First-principles data

1. Ag8Ga (I4/mmm, tetragonal): vdW-DF2 calculated VBM–CBM gap 0.00 eV
2. V4ZrS10 (P-3m1), -1% biaxial strain in the (0001) plane: r²SCAN+rVV10 cell volume per atom 18.3 Å³ per atom
3. BaCdP2Sr (Cmc21, orthorhombic), in the BaSrZnP2 lattice: r2SCAN meta-GGA avg. NN distance rNN 2.789 angstrom, average nearest-neighbor distance at the 4-coordinate Cd site 2.665 angstrom
4. Mn5Ta4Ti (P4/mmm, tetragonal): LAK (remark: doubtful: it includes the strain energy of another functional's geometry) E_form 0.11 eV per atom
5. α-strontium metasilicate: r2SCAN meta-GGA calculated VBM–CBM gap 5.30 eV
6. C26H10N4S4 (P-1, triclinic): rev-vdW-DF2 (remark: doubtful) effective mass of electrons 1.34 mₑ
7. BiPb2TaO6 (I4/m): mTASK effective mass of electrons 0.46 mₑ
8. GaNiW6 (Pm-3, cubic), under biaxial strain of +1.2% in the (110) plane: PET-MAD-S 1.6 (machine-learned potential) cell volume per atom 15.3 Å³ per atom
9. IrPdGe2Si2 (R-3m): MACE-MPA-0 (machine-learned potential) elastic stiffness coefficient c44 16.13 GPa, Poisson's ratio (Voigt–Reuss–Hill average) 0.442, vL (polycrystal) 4.442 km s⁻¹, shear sound speed (polycrystalline) 1.436 km s⁻¹, Debye temperature ΘD from the average sound velocity 189.4 K
10. Al2Hf5N3 (R-3m, rhombohedral): HSE06 hybrid DFT cell volume per atom 14.8 Å³ per atom
11. BBaNPd (P4/nmm, tetragonal): HSE06 hybrid DFT DOS near EF (about ±0.2 eV) 0.059 states/eV per atom
12. Ir2InB (Cmcm): r2SCAN meta-GGA distance from In to its farthest first-shell neighbor 2.936 angstrom